DFT results

Formula  Space group  Case  Functional  Remark  Result
trigonal ordered In0.5Al0.5P0.5Sb0.5  P3m1  -  PET-MAD-S 1.6 (machine-learned potential)  without LO-TO splitting  ω_max(Γ) 401 cm^-1
BaCo2Ga5  Immm  (100) surface, 8.1 Å film  r²SCAN  doubtful  average DOS within approximately ±0.2 eV of the Fermi level 0.622 states/eV per atom